Calculated properties

Formula, Space group, Case, Method, Mean outward shift of the defect site's first shell of neighbours [Å], Largest shift of a host atom [Å]
hexagonal zirconium tribromide, P63/mcm, "neutral Br vacancy, 24-atom cell", PBE+D3(BJ), 0.103, 0.152
Mg2GeSiO6, R3, "neutral Ge vacancy, 40-atom cell", PBE, 0.204, 0.364
orthorhombic ordered W0.75Mo0.25Si2, Cmmm, "neutral Mo on the W site (site 1 of 2), 36-atom cell", r2SCAN, -0.002, 0.003
monoclinic KH2PO3S, Cm, "neutral H vacancy, 32-atom cell", r2SCAN, 0.238, 0.372
orthorhombic CdHgSeTe, Pmm2, "neutral Te on the Hg site, 32-atom cell", r2SCAN, 0.095, 0.454
fluorite-type platinum dialuminide, Fm-3m, "neutral Al on the Pt site, 24-atom cell", PBEsol, 0.087, 0.087
tetragonal ordered Zr0.5Ti0.5N, P4/mmm, "neutral Zr vacancy, 32-atom cell", PBE, 0.011, 0.118
cubic Ru3Al, Fm-3m, "neutral Ru vacancy (next to 4 Al and 4 Ru), 32-atom cell", LDA, -0.204, 0.269
rhombohedral Sc2InAl2N5, R-3m, "neutral N vacancy (next to 3 Al and 3 Sc), 40-atom cell", PBEsol, 0.059, 0.079
GaAl5As6, P3m1, "neutral As vacancy (site 6 of 6), 36-atom cell", PBEsol, -0.329, 0.566
trigonal Hf2Zr2SnS10, P-3m1, "neutral Zr on the Hf site, 45-atom cell", PBE+D3(BJ), 0.019, 0.020
tetragonal ordered In0.625Ga0.375N, P-4, "neutral In vacancy (site 4 of 4), 32-atom cell", PBE, 0.169, 0.171
β-germanium nitride, -, "neutral N vacancy (site 2 of 2), 28-atom cell", PBE, -0.094, 0.095
Si4Ge3Sn, P3m1, "neutral Si vacancy (next to 1 Ge and 3 Sn), 32-atom cell", PBE, -0.274, 0.276
hexagonal ordered Ta0.5Nb0.5N, P-6m2, "neutral Ta vacancy, 36-atom cell", PBEsol, 0.089, 0.110
InAlO3, R32, "neutral Al vacancy, 40-atom cell", PBE, 0.244, 0.287